Simulation summary

AcAlTe2 in P21/m was studied in PET-OMat-S (machine-learned potential), where its energy of formation equals -1.01 eV/atom.
Within PET-OMAD-S (machine-learned potential), MgCu2Sn in Fm-3m is found to have an elastic constant C11 of 79.98 GPa, an elastic constant C12 of 90.54 GPa and an elastic constant C44 of 41.64 GPa.
CaMg3Se4 in Cm (-3.6% uniaxial strain along [010]) was studied in r2SCAN meta-GGA, where its static permittivity equals 6.8.
Cu$_{6}$SnSb in Fm-3m (same cell size and shape as Rh$_{6}$SnSb) was studied in mBEEF, where its density of states within about 0.2 eV of the Fermi level equals 0.275 states/eV per atom.
Ag$_{8}$Al in I4/mmm (under biaxial strain of -1.5% in the (110) plane) was studied in HISS, where its calculated band gap equals 0.00 eV.
EuIr$_{2}$Ge$_{2}$ in I4/mmm was studied in MACE-MPA-0 (machine-learned potential) (remark: without LO-TO splitting), where its top optical phonon equals 237 cm-1.
Within DFT (PBEsol), Ir$_{2}$AsPO$_{8}$ in Imm2 (remark: doubtful: the cell and its end members may not have kept one structure) is found to have an energy of mixing from IrAsO4 and IrPO4 in the I41md structure of 8.680 meV/atom.
Within r2SCAN meta-GGA, Mg$_{5}$CdTe$_{2}$SSe$_{3}$ in Pmm2 is found to have a volume of 22.4 Å³/atom.
CoPt$_{2}$Cu in P4/mmm was studied in DFT (PBEsol), where its calculated band gap equals 0.00 eV.
Pb4CdS3Se2 in R3m was studied in HSE06 hybrid DFT, where its volume equals 26.3 Å³/atom.
Ag$_{2}$BiAsO$_{6}$ in C2 was studied in r2SCAN meta-GGA (remark: without LO-TO splitting), where its top optical phonon equals 639 cm-1.
ZrZn2Ga in Fm-3m was studied in HISS+SOC, where its calculated band gap equals 0.00 eV.
TaNb$_{2}$Si$_{6}$ in C222 was studied in DFT (PBEsol), where its volume equals 14.4 Å³/atom.
Within HSE06 hybrid DFT, BaRh$_{2}$O$_{6}$ in P-31m (same cell size and shape as CaRh$_{2}$O$_{6}$) is found to have a calculated band gap of 0.00 eV.
Within PBE0, SnGe2SiO8 in P2/m is found to have a calculated smallest direct gap of 4.650 eV.
AgSc2Au in Fm-3m was studied in DFT-LDA, where its calculated band gap equals 0.00 eV.
Within r2SCAN meta-GGA, GaB$_{4}$N$_{3}$P$_{2}$ in Cm is found to have an energy of formation of -0.41 eV/atom.
Within DFT-LDA, AsSe$_{5}$F in P1 (remark: doubtful) is found to have a mean electron mass of 0.82 m_e.
CdNbPt$_{2}$ in P4/mmm was studied in DFT-LDA, where its volume equals 15.9 Å³/atom.
Within SCAN, iron pyrite (FeS$_{2}$) is found to have a calculated band gap of 1.19 eV.
Within DFT (PBEsol), delta-WN in P-6m2 (+5.4% shear strain between [1-100] and [11-20]) (remark: without LO-TO splitting) is found to have a top optical phonon of 484 cm-1.
Within mBEEF, Ta$_{2}$MoSi$_{2}$ in P4/mbm is found to have a calculated band gap of 0.00 eV.
Within r2SCAN+D3(BJ), zinc-blende magnesium selenide in F-43m (under biaxial strain of +1.2% in the (111) plane) is found to have a mean electronic relative permittivity of 4.244, a long-wavelength refractive index (mean over directions) of 2.060 and a birefringence (extraordinary less ordinary index) of -0.005. In the lab, unstrained MgSe (halite type, Fm-3m) shows a refractive index of 2.48 (at 589 nm). In the lab, unstrained MgSe (rock-salt, Fm-3m) shows an electronic permittivity of 5.95.
K$_{2}$CaGe$_{2}$S$_{4}$ in C2/m was studied in r2SCAN meta-GGA (remark: doubtful), where its hole mass (harmonic mean over directions) equals 0.604 m_e.